First-principles data

[HISS] rutile titania, Fe at the Ti position (FeTi), total magnetization (μB): 4 for q = 0, 5 for q = -1 (remark: a lower electronic state was found; depends on the cell's size; the host also self-traps holes; such barriers missed their lab check, and real ones can be far lower): classical barrier for hole capture at charge state -1 (configuration-coordinate diagram) = 0.05 eV, hole capture barrier from Marcus theory (initial charge state -1) = 0.06 eV
[PBEsol on HSE06 geometries] wurtzite GaN in P63mc, Ir on Ga's site, charge 0, spin 1, about Cs symmetry, nucleus: N with 3 Ga at 1.92 to 1.93 Å and 1 Ir at 2.13 Å, 2.13 Å from the atom with the most spin: a_iso(¹⁴N) = 15.0 MHz, ¹⁴N anisotropic hyperfine constant b (A∥ = a + 2b) = 3.28 MHz, e²Qq/h (¹⁴N) = 0.39 MHz, Voronoi spin population of the atom = 0.203 electrons